Calculated properties

When rhombohedral Ge3C in R3m is calculated with PET-OMat-S (machine-learned potential), the formation energy from the elements is 0.55 eV/atom.
When Mg3As2 in Pn-3m (+1.6% biaxial strain in the (001) plane) is calculated with PBE0, the calculated min. direct gap is 2.075 eV. In experiments on unstrained Mg3As2 (cubic, Ia-3), the band gap is 2.6 eV.